{"compound": "SrGa2As2", "space_group": "P21/c", "method": "r2SCAN+rVV10", "volume [A^3/atom]": 23.9}
{"compound": "BiTeS3", "space_group": "P21/m", "system": "(010) surface", "method": "r2SCAN+rVV10", "remark": "perhaps lowered by a distortion", "surface energy per unit area [J/m2]": 0.10}
{"compound": "InV2O6(11-2)", "space_group": "C2/m", "method": "r2SCAN", "remark": "may be polar", "surface energy per unit area [J/m2]": 0.89}
{"compound": "Ni3PdSi4", "space_group": "P21/m", "method": "r2SCAN, from the Fermi surface", "average plasma frequency ω_p [eV]": 5.00}
{"compound": "HgIn2GeAs4", "space_group": "I-42m", "method": "Boltzmann equation in r2SCAN+rVV10", "off-diagonal share of the lattice thermal conductivity at 300 K from r2SCAN Boltzmann transport [%]": 1.95, "average relative linewidth ⟨Γ/ω⟩ at 300 K from the r2SCAN phonon Boltzmann equation [%]": 1.43}
{"compound": "Y3MoO6", "space_group": "R-3", "method": "r2SCAN+U", "E_f [eV per atom]": -3.47}
{"compound": "LaCoGe", "space_group": "P4/nmm", "method": "r2SCAN", "modulus of elasticity in shear [GPa]": 35, "modulus of elasticity in tension [GPa]": 87}
{"compound": "samarium chromite (SmCrO3)", "space_group": "Pnma", "method": "r2SCAN+U", "E_f [eV per atom]": -3.20}